DFT results

aqueous reaction with reactants HBr and Te(GeH3)(GeH2OH) and products TeH(GeH3) and GeH2Br(OH), 1 M undissociated species in pure water, implicit solvent only | r2SCAN-D4/SMD//B3LYP-D4 (remark: checked against only a few measurements) | free-energy change ΔG from reactants to products at 25 °C: -26.8 kJ/mol
aqueous reaction with reactants HF and SiH(SiH3)2(OSiH3) and products SiHF(SiH3)(OSiH3) and SiH4, 1 M undissociated species in pure water, implicit solvent only | LC-ωPBE-D3(BJ)/SMD//B3LYP-D4 (remark: checked against only a few measurements; the continuum hydrates HF too weakly) | free-energy change ΔG from reactants to products at 25 °C: -125.6 kJ/mol
aqueous reaction with reactants CH3C(O)OOH and SiF3(SnH3) and products CH3COOH and SiF3(OSnH3), 1 M undissociated species in pure water, implicit solvent only | PBE0-D3(BJ)/SMD//B3LYP-D4 (remark: checked against only a few measurements) | free-energy change ΔG from reactants to products at 25 °C: -455.5 kJ/mol
aqueous reaction with reactants HCl and Ti(OH)3(NH2) and products NH3 and TiCl(OH)3, 1 M undissociated species in pure water, implicit solvent only | LC-ωPBE-D3(BJ)/SMD//B3LYP-D4 (remark: checked against only a few measurements) | free-energy change ΔG from reactants to products at 25 °C: -41.7 kJ/mol
the aqueous reaction SiF(NHSiH3)3 + NH2OH → SiF(ONH2)(NHSiH3)2 + SiH3(NH2), undissociated molecules at 1 mol/L in pure water, no explicit solvent | r2SCAN-D4/SMD//B3LYP-D4 (remark: checked against only a few measurements) | free-energy change ΔG from reactants to products at 25 °C: -23.8 kJ/mol
aqueous reaction with reactants Si(CH3)3(OSiH3) and NH2OH and products Si(CH3)3(ONH2) and SiH3(OH), 1 M undissociated species in pure water, implicit solvent only | ωB97M-V/SMD//B3LYP-D4 (remark: checked against only a few measurements) | free-energy change ΔG from reactants to products at 25 °C: 17.8 kJ/mol | electronic reaction energy ΔE: 20.5 kJ/mol
solution-phase reaction H2O + Al(OH)2(NHAl(OH)2(H2O))(H2O) → Al(OH)2(NH2)(H2O) + Al(OH)3(H2O) (H2O solvent), 1 M undissociated species in pure water, implicit solvent only | r2SCAN-D4/SMD//B3LYP-D4 (remark: checked against only a few measurements) | free-energy change ΔG from reactants to products at 25 °C: -31.2 kJ/mol
aqueous reaction with reactants SiH(NH2)2(SiH3) and H2O and products SiH(OH)(NH2)2 and SiH4, 1 M undissociated species in pure water, implicit solvent only | r2SCAN-D4/SMD//B3LYP-D4 (remark: checked against only a few measurements) | free-energy change ΔG from reactants to products at 25 °C: -120.8 kJ/mol
aqueous reaction with reactants HF and Si(OH)(SiH3)2(SnH3) and products SiF(OH)(SiH3)(SnH3) and SiH4, 1 M undissociated species in pure water, implicit solvent only | r2SCAN-D4/SMD//B3LYP-D4 (remark: checked against only a few measurements; the continuum hydrates HF too weakly) | free-energy change ΔG from reactants to products at 25 °C: -124.4 kJ/mol
the aqueous reaction H2SO4 + Si(OH)3(OSiF(OH)2) → SiF(OH)2(OS(O)2(OH)) + Si(OH)4, undissociated molecules at 1 mol/L in pure water, no explicit solvent | ωB97M-V/SMD//B3LYP-D4 (remark: checked against only a few measurements) | free-energy change ΔG from reactants to products at 25 °C: 27.6 kJ/mol | electronic reaction energy ΔE: 28.4 kJ/mol
aqueous reaction with reactants CH3C(O)OOH and SiH2F2 and products CH3COOH and SiHF2(OH), 1 M undissociated species in pure water, implicit solvent only | ωB97M-V/C-PCM//B3LYP-D4 (remark: checked against only a few measurements) | free-energy change ΔG from reactants to products at 25 °C: -453.1 kJ/mol
solution-phase reaction HCl + In(OH)2(OGa(OH)2(H2O))(H2O) → Ga(OH)3(H2O) + InCl(OH)2(H2O) (H2O solvent), 1 M undissociated species in pure water, implicit solvent only | ωB97M-V/C-PCM//B3LYP-D4 (remark: checked against only a few measurements) | free-energy change ΔG from reactants to products at 25 °C: -47.0 kJ/mol
the aqueous reaction H3PO4 + SiH(OH)2(OSiH3) → P(O)(OH)2(OSiH(OH)2) + SiH3(OH), undissociated molecules at 1 mol/L in pure water, no explicit solvent | ωB97M-V/C-PCM//B3LYP-D4 (remark: checked against only a few measurements) | free-energy change ΔG from reactants to products at 25 °C: 10.7 kJ/mol
the aqueous reaction HCl + Zn(OH)(OSn(OH)3)(H2O)2 → SnCl(OH)3 + Zn(OH)2(H2O)2, undissociated molecules at 1 mol/L in pure water, no explicit solvent | DLPNO-CCSD(T)/CBS//B3LYP-D4 plus ωB97M-V/SMD solvation (remark: checked against only a few measurements) | free-energy change ΔG from reactants to products at 25 °C: -53.7 kJ/mol
solution-phase reaction H3PO4 + Ga(OH)2(AsH2)(H2O) → P(O)(OH)2(OGa(OH)2(H2O)) + AsH3 (solvent: water), 1 M undissociated species in pure water, implicit solvent only | ωB97M-V/C-PCM//B3LYP-D4 (remark: checked against only a few measurements) | free-energy change ΔG from reactants to products at 25 °C: -44.6 kJ/mol
solution-phase reaction CH3COOH + SiF(NH2)2(NHSiH3) → SiF(NH2)2(OC(O)(CH3)) + SiH3(NH2) (solvent: water), 1 M undissociated species in pure water, implicit solvent only | ωB97M-V/SMD//B3LYP-D4 (remark: checked against only a few measurements) | free-energy change ΔG from reactants to products at 25 °C: -17.5 kJ/mol | electronic reaction energy ΔE: -16.6 kJ/mol
aqueous reaction with reactants H2O2 and GeF3(OSiH3) and products GeF3(OOH) and SiH3(OH), 1 M undissociated species in pure water, implicit solvent only | LC-ωPBE-D3(BJ)/SMD//B3LYP-D4 (remark: checked against only a few measurements) | free-energy change ΔG from reactants to products at 25 °C: 33.2 kJ/mol
aqueous-phase reaction H2O + SiF3(N(SiH3)2) → SiF3(OH) + SiH3(NHSiH3), 1 M undissociated species in pure water, implicit solvent only | DLPNO-CCSD(T)/CBS//B3LYP-D4 plus ωB97M-V/SMD solvation (remark: checked against only a few measurements) | free-energy change ΔG from reactants to products at 25 °C: -39.1 kJ/mol
aqueous reaction with reactants HF and SiH(OH)3 and products SiF(OH)3 and H2, 1 M undissociated species in pure water, implicit solvent only | LC-ωPBE-D3(BJ)/SMD//B3LYP-D4 (remark: checked against only a few measurements; the continuum hydrates HF too weakly) | free-energy change ΔG from reactants to products at 25 °C: -117.7 kJ/mol
solution-phase reaction H2O + Ga(OH)2(NHGa(OH)2(H2O))(H2O) → Ga(OH)2(NH2)(H2O) + Ga(OH)3(H2O) (H2O solvent), 1 M undissociated species in pure water, implicit solvent only | ωB97M-V/SMD//B3LYP-D4 (remark: checked against only a few measurements) | free-energy change ΔG from reactants to products at 25 °C: -13.1 kJ/mol | electronic reaction energy ΔE: 18.6 kJ/mol
aqueous reaction Si(CH3)3(NHSi(NH2)3) + H3PO4 → Si(CH3)3(NH2) + Si(NH2)3(OP(O)(OH)2), 1 M undissociated species in pure water, implicit solvent only | DLPNO-CCSD(T)/CBS//B3LYP-D4 plus ωB97M-V/SMD solvation (remark: checked against only a few measurements) | free-energy change ΔG from reactants to products at 25 °C: -75.8 kJ/mol
the aqueous reaction HF + SiH(OH)(SiH3)2 → SiF(OH)(SiH3)2 + H2, undissociated molecules at 1 mol/L in pure water, no explicit solvent | ωB97M-V/SMD//B3LYP-D4 (remark: checked against only a few measurements; the continuum hydrates HF too weakly) | free-energy change ΔG from reactants to products at 25 °C: -107.1 kJ/mol | electronic reaction energy ΔE: -104.1 kJ/mol
the aqueous reaction H3PO4 + [BF2(OH)(OSiH3)]⁻ → [P(O)(OH)2(OBF2(OH))]⁻ + SiH3(OH), undissociated molecules at 1 mol/L in pure water, no explicit solvent | LC-ωPBE-D3(BJ)/SMD//B3LYP-D4 (remark: checked against only a few measurements) | free-energy change ΔG from reactants to products at 25 °C: -22.8 kJ/mol
the aqueous reaction Si(OH)3(NH2) + H3PO4 → NH3 + Si(OH)3(OP(O)(OH)2), undissociated molecules at 1 mol/L in pure water, no explicit solvent | PBE0-D3(BJ)/SMD//B3LYP-D4 (remark: checked against only a few measurements) | free-energy change ΔG from reactants to products at 25 °C: -35.3 kJ/mol